DFT results

According to RPBE on rescaled rev-vdW-DF2 geometries, atomic P on the Ni/Si-terminated NiSi(111) surface (axes b < a < c, 1.3 P atoms/nm², most stable site) (remark: the same calculation in rev-vdW-DF2 missed its lab check on pure metals) has a phosphorus adsorption energy ΔE$_{ads}$ referenced to PH$_{3}$(g) − 3/2 H$_{2}$(g) (negative values are exothermic) of -0.90 eV.
According to PBEsol, $\mathrm{H_{i}}$ migration in monoclinic HfO$_{2}$ [P2$_{1}$/c, #14] (path: the lowest for long-range travel within one plane, charge +1) (remark: a rival form or path lies close; not checked against measurements) has a lowest eigenvalue of the saddle-point elastic dipole tensor relative to the orientation-averaged ground state (positive for lattice expansion) of -3.8 eV, an intermediate principal value of the saddle-point elastic dipole tensor relative to the orientation-averaged ground state (positive = expansive) of 1.5 eV and a highest principal value of the activation elastic dipole tensor (saddle point minus orientation-averaged ground state, positive for expansion) of 6.4 eV.
According to scalar-relativistic r2SCAN, the isolated neutral Li–Cr diatomic system (lowest-lying state found, unrestricted orbitals) has a total spin squared ⟨S²⟩ at an interatomic distance of 1.3 Å of 8.89, a total spin squared ⟨S²⟩ at an interatomic distance of 1.4 Å of 8.89, a total spin squared ⟨S²⟩ at an interatomic distance of 1.5 Å of 8.88, a total spin squared ⟨S²⟩ at an interatomic distance of 1.6 Å of 8.87, a total spin squared ⟨S²⟩ at an interatomic distance of 1.8 Å of 8.86 and a total spin squared ⟨S²⟩ at an interatomic distance of 2 Å of 8.88.
According to BEEF-vdW on rescaled rev-vdW-DF2 geometries, the Zr_Si defect in the topmost plane of the Si-terminated (111) surface of NiSi$_{2}$ (remark: the same calculation in rev-vdW-DF2 missed its lab check on pure metals) has an E$_{f}$(Zr_Si) with respect to solid Zr and Si of 0.25 eV and an energy change on moving the impurity to this site from an equivalent site 4.6 Å below the surface of 0.09 eV.